formula; symmetry; functional; atomic volume [A^3/atom]
Mo6AlGe; Pm-3, No. 200; r2SCAN+SOC; 15.1